DFT results

TiAs2O6Cl2 in P-3, no. 147 by LDA (remark: doubtful) -> hole mass (harmonic mean over directions) 3.096 m_e
YLu3S8 in P1, no. 1 by vdW-DF-C09 -> hole mass (harmonic mean over directions) 0.786 m_e
Sc2ZnGeO6 in R-3 by r²SCAN (remark: doubtful) -> hole mass (harmonic mean over directions) 3.532 m_e
Ti2Sn3C5 in R3m by GGA-PBEsol -> hole mass (harmonic mean over directions) 0.431 m_e, shear modulus (Hill average) 65.34 GPa, Young's modulus (Hill average) 170.7 GPa, elastic constant C11 256.9 GPa, elastic constant C12 116.6 GPa
CaSr3S4 in P4/mmm, no. 123 by r²SCAN -> hole mass (harmonic mean over directions) 0.561 m_e
K2PtF4Cl2 in I4/mmm, no. 139 by GGA-PBEsol (remark: doubtful) -> hole mass (harmonic mean over directions) 2.105 m_e
Au2SiS3 in Cmc2_1, no. 36 by GGA-PBEsol -> hole mass (harmonic mean over directions) 0.679 m_e, shear modulus (Hill average) 8.73 GPa, Young's modulus (Hill average) 22.01 GPa, Poisson's ratio (Hill average) 0.261, longitudinal speed of sound in a polycrystal 2.087 km/s
InAl2P2N in I-4m2, no. 119 by GGA-PBEsol -> hole mass (harmonic mean over directions) 0.180 m_e, shear modulus (Hill average) 44.02 GPa, Young's modulus (Hill average) 114.8 GPa, elastic constant C11 176.8 GPa, elastic constant C12 69.16 GPa
Cd2Be2SeTe3 in P3m1 by r2SCAN+rVV10 -> hole mass (harmonic mean over directions) 0.333 m_e
CaZn4Se4Te in Imm2, no. 44 by rVV10 -> hole mass (harmonic mean over directions) 0.625 m_e
VIrPb in F-43m by LDA (VWN) (remark: doubtful) -> hole mass (harmonic mean over directions) 0.407 m_e
Pb2CaMoO6 in C2/m, no. 12 by optB86b-vdW -> hole mass (harmonic mean over directions) 0.780 m_e
Sc3VO4Cl4 in Fmm2 by r2SCAN+D3(BJ) (remark: doubtful) -> hole mass (harmonic mean over directions) 8.760 m_e
CsRb4I2Cl3 in Immm, no. 71 by TASK (remark: doubtful) -> hole mass (harmonic mean over directions) 2.160 m_e
Ga5C3N in P63mc by M11-L -> hole mass (harmonic mean over directions) 0.470 m_e
CsCuC2 in P4/mmm, no. 123 by rev-vdW-DF2 (remark: doubtful) -> hole mass (harmonic mean over directions) 0.970 m_e
Ag4Ta2AsPO12 in P1, no. 1 by GGA-PBEsol (remark: doubtful) -> hole mass (harmonic mean over directions) 2.846 m_e
BeMgCd2Te2Se2 in Cmm2, no. 35 by r2SCAN-L (remark: doubtful) -> hole mass (harmonic mean over directions) 0.372 m_e
CaMgSe2 in P4/mmm, no. 123 by MN15-L -> hole mass (harmonic mean over directions) 0.438 m_e
BaSnSSe in Pmm2, no. 25 by r²SCAN -> hole mass (harmonic mean over directions) 0.190 m_e
Mg3Zn2Se2Te3 in R3m, no. 160 by r²SCAN -> hole mass (harmonic mean over directions) 0.358 m_e
In3Al3Sb2As4 in P3m1, no. 156 by r²SCAN -> hole mass (harmonic mean over directions) 0.174 m_e
KBa2ReO6 in Fm-3m, no. 225 by LDA (remark: doubtful) -> hole mass (harmonic mean over directions) 2.402 m_e
Ca2SCl2 in P-3m1, no. 164 by optB88-vdW -> hole mass (harmonic mean over directions) 0.969 m_e, shear modulus (Hill average) 17.62 GPa, Young's modulus (Hill average) 44.39 GPa, elastic constant C11 70.52 GPa, elastic constant C12 21.26 GPa
Ca2Zn3SSe4 in R3m, no. 160 by r2SCAN+D3(BJ) -> hole mass (harmonic mean over directions) 0.510 m_e
Cd2SbAsS4Br2 in Cm, no. 8 by r²SCAN -> hole mass (harmonic mean over directions) 1.043 m_e, highest zone-centre vibration of the computed cell 368.2 cm⁻¹
Al3AsSb2 in P3m1, no. 156 by r²SCAN -> hole mass (harmonic mean over directions) 0.219 m_e
CsKRbLaI6 in R3 by LDA -> hole mass (harmonic mean over directions) 5.543 m_e, shear modulus (Hill average) 2.54 GPa, Young's modulus (Hill average) 6.97 GPa, elastic constant C11 12.79 GPa, elastic constant C12 8.77 GPa, elastic constant C13 6.71 GPa
Ga2AlBAs4 in P-42m by TASK -> hole mass (harmonic mean over directions) 0.210 m_e
As4O5 in P21/m by MS0 -> hole mass (harmonic mean over directions) 1.902 m_e
NbIrPb in F-43m, no. 216 by TASK -> hole mass (harmonic mean over directions) 0.644 m_e
NaAsTe2 in R3m, no. 160 by PBEsol+D3(BJ) -> hole mass (harmonic mean over directions) 0.480 m_e